Compound; Case; Functional; Remark; E_seg,min (from a substitutional site in bulk RhAl, negative if bound) [eV]
Cr substituting for Al at the Σ3 (111)[1-10] symmetric tilt grain boundary in CsCl-type RhAl; one solute atom per 0.61 nm²; DFT-PBEsol; not checked against measurements; 0.02